ordered Sr$_{0.5}$Ca$_{0.5}$WO$_{4}$ (P2) / DFT (LDA) / electron effective mass 2.22 electron masses
Cd$_{6}$Se$_{4}$TeS (C222) / DFT (PBEsol) (remark: doubtful: it relaxed to a cell whose proportions differ from the given one's by over 8%) / electron effective mass 0.05 electron masses
Sn4SSe7 (Cm), sheet, 2 layers / rVV10 (remark: doubtful) / electron effective mass 0.34 electron masses
PbCd$_{3}$S$_{4}$ (Cm) / N12 / electron effective mass 0.48 electron masses
CaTl$_{2}$PbBr$_{6}$ (R3) / hybrid DFT (HSE06) (remark: doubtful) / electron effective mass 0.73 electron masses
ordered BaScAuTe$_{2.5}$Se$_{0.5}$ (Pm) / DFT (r2SCAN) (remark: doubtful: the gap is so narrow that the bands may be inverted) / electron effective mass 0.45 electron masses
Li$_{4}$Y$_{3}$LuPt$_{4}$Ge$_{4}$ (P-43m) / MGGAC / electron effective mass 0.41 electron masses
Ta2S5 (C2/c) / DFT (PBEsol) (remark: doubtful) / electron effective mass 0.49 electron masses
ordered Rb$_{3.5}$K$_{0.5}$HClBr$_{2}$ (Cm) / DFT (PBEsol) (remark: doubtful) / electron effective mass 0.84 electron masses
In$_{2}$GeTe$_{6}$ (C2/c) / DFT (r2SCAN) / electron effective mass 0.46 electron masses
ordered ZnGeP$_{1.5}$As$_{0.5}$ (C2) / DFT (LDA) (remark: doubtful) / electron effective mass 0.22 electron masses
Pb$_{3}$CdS$_{4}$ (Imm2) / optB88-vdW / electron effective mass 0.31 electron masses